Within r2SCAN, K2PdH2 in Fdd2 is found to have a computed E_gap of 1.55 eV.

Within PBEsol, Zr6OsSb2 in P-62m is found to have a density of 8.54 g/cm3 and an electronic density of states at the Fermi level N(EF) of 1.06 per eV per atom.

LiPd2B in R3m was studied in r2SCAN, where its volume equals 13.1 Å³/atom.

CaMg2 in Fd-3m was studied in PBEsol, where its square-wire resistivity ρ (w = 8 nm, T = 300 K) equals 27.8 μΩ·cm.

AcBiTe4 in P4/nmm was studied in r2SCAN+rVV10, where its volume equals 33.1 Å³/atom.

Pt2TiS6 in P-3m1 was studied in r2SCAN+rVV10, where its density equals 6.05 g/cm3, its energy relative to competing phases equals 7 meV atom⁻¹ and its cohesive energy of the solid equals 4.75 eV per atom.

Within rev-vdW-DF2, Ca3SnGe2Te6 in Pm is found to have a volume of 30.7 Å³/atom.

KCd2SbSe4 in C2 was studied in r2SCAN+rVV10, where its formation energy from the elements equals -0.66 eV per atom.